Computed values

Formula, Space group, System, Method, Result
CuZn2GaSe4, R3m, under +1% of biaxial strain in the (0001) plane (on the ordered crystal's own axes), PBEsol+D3(BJ), N(E) within ~0.4 eV of E_F 0.210 states/eV per atom
AsBr3Y2, P4/mmm, -, WC, N(E) within ~0.4 eV of E_F 0.245 states/eV per atom
TiW3Al2C2, P-3m1, "O substituting for C (site 1 of 3), 25% O", revTPSS, N(E) within ~0.4 eV of E_F 0.495 states/eV per atom
CaMg14Nb, P-6m2, "point defect Ca_i^{×}, supercell size: 48 atoms", r2SCAN meta-GGA, N(E) within ~0.4 eV of E_F 0.539 states/eV per atom
PdPtSi2, Pmn21, "point defect Ga_Si (site 2 of 2), doped with 6.25% gallium", DFT (PBEsol), N(E) within ~0.4 eV of E_F 0.247 states/eV per atom
CeCu2GeSi, I4mm, -, DFT (PBEsol), N(E) within ~0.4 eV of E_F 1.121 states/eV per atom; DOS spin polarization near E_F 24.61 %; max. atomic spin moment m_s 0.224 μB
CrB4 (chromium tetraboride), Immm, -, RPBE, N(E) within ~0.4 eV of E_F 0.132 states/eV per atom
AlCu, P4/mmm, "point defect V_Cu^{×}, supercell size: 32 atoms", revPBE, N(E) within ~0.4 eV of E_F 0.272 states/eV per atom
MoNbTe4, P-6m2, -, optB88-vdW, N(E) within ~0.4 eV of E_F 0.471 states/eV per atom
hcp Ru, P63/mmc, -, r2SCAN meta-GGA, N(E) within ~0.4 eV of E_F 0.783 states/eV per atom
C2Ge4Si3Sn3, Pmm2, -, DFT (PBE), N(E) within ~0.4 eV of E_F 0.163 states/eV per atom
Ti3AlC2 (titanium aluminium carbide 312), P63/mmc, -, DFT (PBE), N(E) within ~0.4 eV of E_F 0.329 states/eV per atom
CHfNTi, P3m1, -, rVV10, N(E) within ~0.4 eV of E_F 0.372 states/eV per atom
ZrSe3 (zirconium triselenide), P21/m, -, PBE+D3(BJ), N(E) within ~0.4 eV of E_F 0.143 states/eV per atom
WNbS2Se2, P3m1, "Sb substituting for S (next to 3 W), 1 in 8", GFN1-xTB (tight binding), N(E) within ~0.4 eV of E_F 0.584 states/eV per atom
BInSb2, P-4m2, -, r2SCAN+D3(BJ), N(E) within ~0.4 eV of E_F 0.115 states/eV per atom